When LaAu2Ga2 (I4/mmm) is calculated with DFT-r2SCAN, the colour CIELAB (L*) is 81, the colour CIELAB (a*) is 1, the colour CIELAB (b*) is 7 and the colour CIELAB (C*) is 7.
We ran DFT-r2SCAN on Y3Au4Al7 (C2/m) and found that its colour CIELAB (L*) is 80, its colour CIELAB (a*) is 0.00, its colour CIELAB (b*) is 5 and its colour CIELAB (C*) is 5.